DFT results

CoSi (#194) by PET-OMat-S (machine-learned potential) -> relative energy vs. the P213 polymorph 680.6 meV per atom
B2 FeSi by AM05 (remark: doubtful: it includes the strain energy of another functional's geometry) -> relative energy vs. the P213 polymorph -6.70 meV per atom
NiSi (Pmmn) by PBEsol (remark: doubtful: it includes the strain energy of another functional's geometry) -> relative energy vs. the P213 polymorph -45.97 meV per atom
stishovite (SiO2) (P42/mnm) by r2SCAN (remark: doubtful: it includes the strain energy of another functional's geometry) -> relative energy vs. the P213 polymorph 131.3 meV per atom